First-principles data

With r2SCAN with HSE06 band edges, we obtain for Sn on Ga's site in zinc-blende GaP in F-43m (with the pure elements as reservoirs) (remark: not checked against measurements) a formation energy (EF = Eg/2) of 1.43 eV and a q minimizing the formation energy E_f(q) at EF = Eg/2 above the VBM of 1 e.
Calculations on interstitial Mg in YAG (YAG) in Ia-3d (atoms exchanged with reservoirs of the pure elements) with r2SCAN with HSE06 band edges (remark: a lower state may be missing; not checked against measurements) yield a formation energy (EF = Eg/2) of 0.72 eV and a q minimizing the formation energy E_f(q) at EF = Eg/2 above the VBM of 2 e.